| crystal | system | theory | remark | average initial-state O 1s core-level binding energy shift relative to the same atoms in the defect-free structure [eV] |
|---|---|---|---|---|
| InGaZnO₄ with an amorphous structure | 14 O atoms (those within 4 Å of the defect) at an O vacancy holding one H (charge -1; as H on metal; the missing O was bonded to 3 In; nearest metals In at 1.9 Å, In at 2.0 Å, In at 2.2 Å, Zn at 3.0 Å and In at 3.1 Å) | r²SCAN | not checked against measurements; a learned potential made the glass; it may ionize in a larger cell; metals trap two of the electrons, and in HSE06 such forms are almost never as stable as charge +1; without the cell's charged background, about 0.2 eV higher per unit of positive charge | 0.04 |